Simulation summary

Crystal, Symmetry, System, Theory, Remark, Result
Ir2PdGa3, #123, "+4.5% shear, axes [100] and [001]", MN12-SX, -, density of states within about 0.2 eV of the Fermi level 0.176 states/eV per atom
CrFe4Pt, F-43m, -, r2SCAN, -, density 9.829 g/cm³; mean distance to the nearest neighbour 2.543 Å; lattice constant a 6.825 Å; mean distance from the Pt site to its 16 nearest neighbours 2.862 Å
PtAu, #51, -, r2SCAN, without LO-TO splitting, highest zone-center phonon frequency 166 cm⁻¹
CaSiTeO6, #188, "ε_[0001] = +4.5%, uniaxial", r2SCAN, -, static dielectric constant 9.4